Calculated properties

With DFT-r2SCAN, we obtain for CrFe$_{2}$Pt in No. 119 a magnetisation of 0.60 T and a spin polarisation at Fermi level of -53 %.